Calculated properties

crystal, symmetry, system, method, remark, result
(100) WTa2Zr2C5 surface, C2/m, 4.6 Å thick, r2SCAN meta-GGA, -, density of states within about 0.2 eV of the Fermi level 0.492 states/eV per atom
Hf3TiBi4, Pmmn, "sheet, 2 layers", HSE06+D3(BJ), doubtful, density of states within about 0.2 eV of the Fermi level 0.430 states/eV per atom
(110) W4VTa surface, P4/mmm, 8.9 Å thick, r2SCAN meta-GGA, -, density of states within about 0.2 eV of the Fermi level 0.670 states/eV per atom
Pd6SiSb2, P-62m, "(10-10) surface, 18.1 Å film", r2SCAN+SOC, -, density of states within about 0.2 eV of the Fermi level 0.312 states/eV per atom
(100) Mo2W2V7 surface, C2/m, 16.2 Å thick, DFT (PBEsol), -, density of states within about 0.2 eV of the Fermi level 1.085 states/eV per atom
(110) AlY8 surface, I4/mmm, 14.8 Å thick, r2SCAN meta-GGA, -, density of states within about 0.2 eV of the Fermi level 1.782 states/eV per atom
MgCo4Ga3, R-3m, -, HSE06 hybrid DFT, -, density of states within about 0.2 eV of the Fermi level 0.179 states/eV per atom
(11-20) LaCa4Sr2 surface, P3m1, 3.9 Å thick, WC, -, density of states within about 0.2 eV of the Fermi level 1.381 states/eV per atom
NiV2Se4, -, "(010) film, about 8 Å thick, with S for the outermost Se", r2SCAN meta-GGA, doubtful, density of states within about 0.2 eV of the Fermi level 0.300 states/eV per atom; spin polarisation near the Fermi level -0.76 %; largest spin moment on one atom 2.061 μB
(010) Au3InSbBi surface, P2_1/m, 6.1 Å thick, HSE06 hybrid DFT, doubtful, density of states within about 0.2 eV of the Fermi level 0.250 states/eV per atom
(010) Sc5GeS5 surface, C2/m, 7.8 Å thick, HSE06 hybrid DFT, -, density of states within about 0.2 eV of the Fermi level 0.273 states/eV per atom
(11-20) Pd2HfP2 surface, P-3m1, 7.8 Å thick, DFT (PBEsol), -, density of states within about 0.2 eV of the Fermi level 0.556 states/eV per atom